Computed values

1. reaction Sc(N(CH3)2)3* → Sc(N(CH3)2)2* + N(CH3)2* on Sc/Si-terminated ScSi(010) (axes c < a < b): rev-vdW-DF2 (remark: this method missed its lab check) E_TS − E_IS, with the adsorbed reactant as initial state 0.94 eV, apparent activation energy relative to the gas-phase reactant -2.89 eV
2. bare monoclinic ZrO2(001), ordered monolayer of the carboxylic acid C7H6O2 (R-COOH → RCOO* + H*, R = phenyl, H* on a surface anion), 3.73 molecules per nm², 1 per cell: r2SCAN+rVV10 on rev-vdW-DF2 geometries (remark: this kind of calculation missed its lab check; such changes were mostly too negative; the surface may rebuild to a lower form; includes a rearrangement of the surface) work function shift relative to the uncoated surface, from the vacuum potential step in the absence of band bending -2.01 eV
3. an As dangling bond (backed by two Ga) near the interface of Al2O3 on As-terminated GaAs(001), 0.7 Å into the GaAs from interface 1, the upper As-terminated (001) face of GaAs against Al2O3, total charge 0, reaction: among the atoms of As-H + HF, a step that breaks As-H and F-H and forms As-As and H-H: DFT (r2SCAN) (remark: one path at one site in one model; the start was held apart, and is no minimum; not checked against measurements) reaction energy, ΔE -1.38 eV
4. 3-layer stack of α-In2Se3 (fourfold side down) in AbBcA CaAbC BcCaB stacking, stacking order: bottom → top, anions: uppercase: r2SCAN+rVV10 (remark: not checked against measurements) magnitude of the electrostatic potential step across a lone α-In2Se3 layer on this lattice 1.364 V
5. amorphous mixed oxide of indium, gallium and zinc in the atomic proportions 1:3:2, 12 O atoms (those within 4 Å of the defect) at an O vacancy (charge 0; the missing O was bonded to 2 In and 1 Ga; nearest metals In at 1.3 Å, In at 1.8 Å, Ga at 2.9 Å, Zn at 3.3 Å and Zn at 3.5 Å): DFT (r2SCAN) (remark: not checked against measurements; a learned potential made the glass) average initial-state O 1s core-level binding energy shift relative to the same atoms in the defect-free structure 0.00 eV
6. initially unpassivated GaN(10-10) with fluorine adsorbed to an areal density of 6.1 atoms/nm², reaction HF(g) → F(surface) + 1/2 H2(g), lateral cell area of 0.99 nm²: HSE06//r2SCAN+rVV10 (remark: not checked against measurements; a rebuilt layer, which a real surface needn't reach) cumulative average reaction energy up to this coverage, starting from zero -0.35 eV
7. IGZO (InGaZnO₄) in P2/m, monoclinic, substitutional Tc on the Ga site, Ga and Zn ordered in rows, charge 0, spin 2, about Cs symmetry, nucleus: Zn with 4 O at 1.97 to 2.03 Å, 3.14 Å from the atom with the most spin, mean of 2 alike: PBEsol on HSE06 geometries (remark: the isotropic part lacks core polarization) ⁶⁷Zn isotropic hyperfine interaction A_iso 4.28 MHz, ⁶⁷Zn dipolar hyperfine coupling T (A∥ = a_iso + 2T) 0.16 MHz
8. GaF3(01-12) at its fivefold site, reaction Ga* + 3 F* + SiH4(g) → Ga vacancy + GaHF2(g) + SiH3F(g) at a top Ga atom (originally bonded to 5 F), 2.01 nm² cell: RPBE//r2SCAN+rVV10 (remark: r2SCAN+rVV10 missed its lab check on which materials etch) overall reaction energy per atom removed 1.53 eV
9. (110) surface of tungsten, initially bare, with 21.2 oxygen atoms added per square nanometer, recoil ejection of O from the surface, outward normal impulse on an outermost oxygen atom bound to 1 surface tungsten atom, 0.85 nm² simulation cell at 0 K: r2SCAN molecular dynamics (remark: not checked against measurements) residual outward E_k of escaped O (est., E_recoil = 9.18 eV) 0.14 eV, residual outward E_k of escaped O (est., E_recoil = 11.61 eV) 2.98 eV
10. ZrO₂:Ge,Ce (3.12 and 3.12 cat%, respectively) in the monoclinic P21/c phase, cell and ions relaxed to zero stress, single Zr₃₀GeCeO₆₄ SQS cell: DFT (r2SCAN) average clamped static dielectric constant 20.6, smallest eigenvalue of the static ε_r tensor at zero strain change 17.5, median principal value of the static relative permittivity tensor, constant strain 21.1, maximum principal value of the clamped static dielectric tensor (constant strain) 23.3
11. H-covered AlN(000-1), reaction Zn(C2H5)2(g) + H* → ZnC2H5* + C2H6(g) (exchange with a surface group; the molecule's C atom bonds to the surface group's H atom, and the rest of the molecule stays on the surface) at a surface N atom, H on three top atoms in four, 1.00 nm² cell: HSE06-D3(BJ)//r2SCAN+rVV10 (remark: its k-points omit Γ, so the gap may be too wide) calculated gap between the highest occupied and lowest unoccupied levels of the unreacted thin slab (surface states included) 4.03 eV, highest occupied orbital energy E_HOMO of the unreacted slab (vacuum level at zero) -4.77 eV, lowest unoccupied eigenvalue of the slab prior to the step (E_vac = 0) -0.75 eV, calculated thin-slab E_g at the TS including surface states 4.20 eV, calculated post-reaction bandgap of the thin slab with surface states included and any volatile product desorbed 4.22 eV, E_HOMO (slab, vs. vacuum, after reaction, any gas product removed) -5.23 eV
12. alpha-cristobalite SiO₂ (101) surface carrying 4.9 × 10¹⁴ single silanols/cm², band of the bend of OH bonded to B (mixed with the B-O stretch of OH bonded to B; the 2nd highest in wavenumber of 3 such; one mode per cell) at the reacting site before the step B-O-H* + Hf(NMe2)4 → B-O-Hf(NMe2)3* + HNMe2 (earlier: BCl3 binds at O-H and loses Cl as HCl, then H2O replaces the grafted group's Cl with OH, releasing HCl (twice)), lateral cell size 1.6 nm²: rev-vdW-DF2 (remark: such values missed their lab check in r2SCAN+rVV10) harm. freq. 1017 cm-1